{"formula": "triclinic SrLaMnSnO₆", "sg": "No. 1", "xc": "r²SCAN+U", "energy above hull [meV/atom]": 33, "density [g/cm³]": 6.41, "formation energy with spin-orbit coupling [eV/atom]": -2.755}
{"formula": "wurtzite GaN", "sg": "P63mc", "case": "Be on Ga's site next to a vacancy of Ga", "xc": "HSE06", "remark": "Be_Ga–v_Ga can rearrange into a lower defect", "binding energy (positive if they attract) (Fermi level at mid-gap) [eV]": 0.09}
{"formula": "tetragonal Cd₂GeSiP₄", "sg": "No. 82", "case": "Sm_Cd, site 2c at 0 0.5 0.25, in the growth that favours it most", "xc": "r²SCAN with HSE06 band edges", "formation energy with Fermi level at valence band top (charge +1) [eV]": 0.85, "formation energy with Fermi level at valence band top (charge 0) [eV]": 2.57, "formation energy with Fermi level at valence band top (charge -1) [eV]": 4.46, "formation energy with Fermi level at valence band top (charge -2) [eV]": 6.73, "formation energy with Fermi level at valence band top (charge -3) [eV]": 8.98}
{"formula": "rhombohedral Sr₃MgPtO₆", "sg": "No. 167", "case": "F_O, in the growth that favours it most", "xc": "r²SCAN with HSE06 band edges", "formation energy with Fermi level in mid gap [eV]": 2.02}
{"formula": "chalcopyrite MgSiAs₂", "case": "Siᵢ", "xc": "r²SCAN with HSE06 band edges", "remark": "further charges may be stable", "emission width at 300 K (electron capture at charge +2) [eV]": 0.41}
{"formula": "GaS₀.₇₅Te₀.₂₅", "sg": "No. 194", "case": "chemically disordered alloy", "xc": "r²SCAN+rVV10", "mixing energy [meV/atom]": 28.4, "interaction parameter [eV per shared site]": 0.303, "density [g/cm³]": 4.32, "volume above Vegard's law [%]": 2.3}
{"formula": "Ga2SiSe", "sg": "I-42d", "case": "interstitial Si, in the growth that favours it most", "xc": "r²SCAN with HSE06 band edges", "formation energy with Fermi level at valence band top (charge +3) [eV]": 2.38, "formation energy with Fermi level at valence band top (charge +2) [eV]": 1.93, "formation energy with Fermi level at valence band top (charge +1) [eV]": 2.44, "formation energy with Fermi level at valence band top (charge 0) [eV]": 3.16, "formation energy with Fermi level at valence band top (charge -1) [eV]": 4.35, "formation energy with Fermi level at valence band top (charge -2) [eV]": 5.62}
{"formula": "tetragonal GeS₂", "sg": "No. 137", "case": "Ga_Ge", "xc": "HSE06", "remark": "further charges may be stable", "transition level above valence band (0/-1) [eV]": 0.56, "transition level below conduction band (0/-1) [eV]": 1.70}